Calculated properties

atomic oxygen on the Cu monolayer supported on Ru(0001) by the mean of r²SCAN and BEEF-vdW -> O adsorption energy at 1/4 ML coverage -1.93 eV, differential O adsorption energy from 1/4 to 1/2 ML -0.783 eV, differential O adsorption energy from 1/2 to 1 ML 0.742 eV, change in work function at a coverage of 1/4 monolayer 0.88 eV, surface-normal vibrational wavenumber of O at 1/4 ML 407 1/cm, energy change ΔE for reversing the order of the top two layers beneath an oxygen adlayer 0.17 eV/atom
Ge hopping along Si³⁺-O-Ge(for Si⁴⁺) at a Si(110)/SiO2 interface, model C (across 13: Si-O-Si 136°) at +3.2% strain by PET-MAD (a learned potential) -> defect formation energy relative to the atom in c-Si 2.97 eV, hop reaction energy (E$_{FS}$ − E$_{IS}$) -1.75 eV
oxygen adsorbed on a Zn bilayer on Ru(0001) at a strain of -4.5% by PET-MAD (a learned potential) -> O adsorption energy at 1/4 ML coverage -2.61 eV, differential O adsorption energy from 1/4 to 1/2 ML -2.31 eV, differential O adsorption energy from 1/2 to 1 ML 0.533 eV, surface-normal vibrational wavenumber of O at 1/4 ML 448 1/cm
Ga for Ge in the film (site 1, with 5 Ti and 1 Ge as neighbours) at a contact of amorphous Ti0.50(Si,Ge)0.50 on Si0.5Ge0.5, sample 13 by a tunnelling model on HSE06 + spin-orbit coupling -> log₁₀ of contact resistivity ρ$_{c}$ in Ω-cm² -8.70